We ran ωB97X-D3(BJ) on the reactant complex of the gas-phase ligand exchange Cu(dmap)2 + SiH3N(CH3)2 → Cu(N(CH3)2)(dmap) + SiH3OCH(CH2N(CH3)2)(CH3) (doublet; dmap: 1-dimethylamino-2-propoxide) and found that its r_Si–O (bond formed during the reaction) is 2.64 angstrom and its Mayer bond order of the Si–O bond formed in the reaction is 0.12. We ran DD-PBE0 on interstitial H in amorphous In-Si-O with an In/Si atomic ratio of 14/1 (Fermi level at the conduction band minimum, against ½H2) (remark: a learned potential made the glass; not checked against measurements) and found that its sample-to-sample standard deviation of E_form at the most favourable site, charge state +1 is 0.14 eV and its std. dev. over samples of E_form at the lowest-energy site (charge -1, hydride sites only at charge -1) is 0.32 eV. When a surface Ga atom (bonded to 4 O, and to O of the adsorbate; 2.3 Å below the adsorbate-free surface's top heavy atom) beside the adsorbed product of the step O-SnMe(NMe2)2* + H2O → O-SnMe(NMe2)(OH)* + HNMe2 (earlier: SnMe(NMe2)3 binds at O-H and loses NMe2 as HNMe2) on amorphous InGaZnO4 with 6.9 OH groups/nm² (coverage 0.86 per nm²) is calculated with PBEsol ΔSCF on r2SCAN+rVV10 geometries (remark: its lab check passed, but had no case like this; one small patch, and a learned potential made the glass; the surface is metastable, as it has a lower form; its calibration, in a metal, may not carry over; the product may have lower forms), the Ga 2p3/2 core ionization energy (relative to the vacuum level of the surface with no adsorbate, calibrated using one experimental peak) is 1121.98 eV. When an O atom (of a hydroxyl; neighbours Ga at 1.87 Å (which has 4 O), In at 2.24 Å (6 O), Zn at 2.49 Å (4 O); H at 0.973 Å; 0.97 Å from the defect) at interstitial H (charge +1; as a hydroxyl; nearest metals Ga at 2.3 Å, Ga at 2.6 Å, In at 2.7 Å, Zn at 3.0 Å and Ga at 3.2 Å) in amorphous In-Ga-Zn-O (In:Ga:Zn = 1:4:1) (1 eV broadening, energy scale calibrated to ZnO's measured peak) is calculated with LAK with a full core hole on r2SCAN geometries (remark: not checked against measurements; a learned potential made the glass), the O K-edge σ_abs at peak 1 of 2 is 1.63 Mb and the cross section at the 2nd of 2 maxima in the O K-edge NEXAFS is 0.91 Mb. We ran G0W0@ωB97X-D3(BJ)//ωB97X-D3(BJ) on gaseous EtOH (name: ethanol) and found that its IE of occupied level 7, numbered from the top with degenerate levels merged is 17.9 eV. We ran GGA-PBEsol on Pb-substituted perovskite CaTiO3 (1 Pb on Ca sites per 8 formula units) (stress-free, space group Pm, pseudocubic axes a ≤ b ≤ c) (remark: the same calculation in PBEsol on the r2SCAN+rVV10 structure missed its lab check) and found that its clamped-ion permittivity ε∞,a is 6.52, its ε∞ (E ∥ b) is 6.42 and its electronic (ion-clamped) permittivity along c is 6.40. When the N2O* → NO* + N* step on the (0001) facet of Ru precovered with 1.3 COD per nm² (1.59 nm² cell, cod: 1,5-cyclooctadiene) is calculated with rev-vdW-DF2 (remark: this method missed its lab check on clean surfaces' barriers), the activation energy from the adsorbed reactant is 0.11 eV, the reverse activation barrier from the separately adsorbed products is 2.24 eV and the transition-state energy relative to the gas-phase reactant is -1.32 eV. When the formation of SiH2CH3* and H* from SiH3CH3* on the Ni/Si-terminated NiSi(111) slab with PF3 preadsorbed at a surface density of 2.6 nm⁻² (1.16 nm² cell) is calculated with rev-vdW-DF2, the dTS(Si-H), breaking bond is 1.98 angstrom, the transition-state imaginary-mode wavenumber with immobile slab atoms, sign dropped is 454 1/cm, the net charge on the adsorbate at the saddle point (Bader partitioning) is -0.15 e and the zero-point energy contribution to the forward activation barrier is -0.07 eV. When an O vacancy near the interface of m-ZrO2(001) on a-SiO2 (1.8 Å into the monoclinic ZrO2 from interface 2, at a site bonded to 3 Zr) is calculated with HSE (remark: one site in one model; one charge is only metastable; this method missed its lab check; includes rebonding), the vertical level above the valence band of monoclinic ZrO2, charge -2 to -1 is 4.49 eV, the lattice relaxation energy following the vertical -2 → -1 transition is 0.83 eV and the ΔQ between the relaxed geometries of charge states -1 and -2 is 6.0 amu^½ Å. When the band of the scissor of SiH2 bonded to Cl and Ge (one mode per cell) at the reacting site after the step SiH2Cl2(g) → SiH2Cl* + Cl* (at two bonded surface atoms (bare Si and bare Ge)) on Si(110) covered with hydrogen except at the reacting site (1.3 nm² cell) is calculated with r2SCAN+rVV10 (remark: the product may have lower forms), the harmonic frequency ω is 929 1/cm and the harmonic wavenumber after deuteration (H → D) is 670 1/cm. When an O atom (bonded to 2 In and 2 Zn; 2.65 Å from the defect) at an O vacancy (charge +2; the missing O was bonded to 2 Ga and 2 Zn; nearest metals Ga at 2.1 Å, Zn at 2.2 Å, Zn at 2.4 Å, Ga at 2.4 Å and Zn at 3.2 Å) in amorphous In-Ga-Zn-O (In:Ga:Zn = 2:1:3) is calculated with r²SCAN (remark: not checked against measurements; a learned potential made the glass; without the cell's charged background, about 0.2 eV higher per unit of positive charge; with the core hole its sign may differ), the initial-state ΔBE(O 1s) vs. the O mean in the defect-free film is 0.31 eV and the O 1s binding energy shift in the initial-state approximation, relative to the same atom without the defect is 0.43 eV. When an O atom (bonded to 1 In, 1 Ga and 1 Zn at 1.85 to 2.06 Å) in amorphous In-Ga-Zn-O (In:Ga:Zn = 2:1:2) (defect-free, quenched sample 5) is calculated with LAK on r2SCAN geometries (remark: such values missed their lab check; a learned potential made the glass), the oxygen-17 quadrupolar coupling C_Q is 3.65 MHz. We ran HSE06-D3(BJ)//r2SCAN+rVV10 on the etch step (*O)3Si(NH2) + HF(g) → (*O)2SiF(NH2) + *OH (HF breaking the Si-O back bond, with a neighbouring group of the surface as the proton's relay) on α-cristobalite SiO2(101) with 4.9 NH2 per nm² (1.63 nm² cell) (remark: r2SCAN+rVV10 missed its lab check on barriers; the surface is metastable, as it has a lower form) and found that its ΔE‡ relative to the adsorbed reactants is 1.47 eV, its E(TS) − E(separated reactants) is 0.78 eV and its ΔE‡_rev is 0.94 eV. We ran HSE06-D3(BJ)//r2SCAN+rVV10 on the reaction Al* + 3 F* + NMe3(g) → Al vacancy + AlF3(NMe3)(g) at a top Al atom (originally bonded to 5 F) on alpha-AlF3 (01-12), 5-fold coordinated site (1.92 nm² cell) (remark: not checked against measurements) and found that its overall ΔE per removed atom is 3.23 eV. When an O vacancy with added N near the interface of amorphous Al2O3 on amorphous InGa3Zn2O8 (1.2 Å into the amorphous Al2O3 from interface 1) is calculated with HSE (remark: one site in one model; a nearby site is lower; a lower state of another sort isn't counted; includes a wider rearrangement of the stack; a lower structure may be missing; the passivant doesn't stay bonded at the defect; not checked against measurements), the detachment energy of nitrogen as a free atom when the Fermi level lies at the valence band edge of amorphous InGa3Zn2O8 is 6.49 eV. When Pt on Hf's site in HfZrO4 in Pc (polar orthorhombic phase, Hf and Zr in alternate (001) planes, charge -4) is calculated with r²SCAN, the Bader charge of one O atom 3.7 Å from the defect center is -1.34 e, the Bader charge of one Zr atom 3.9 Å from the defect center is 2.66 e and the Bader charge of one Hf atom 4.1 Å from the defect center is 2.64 e.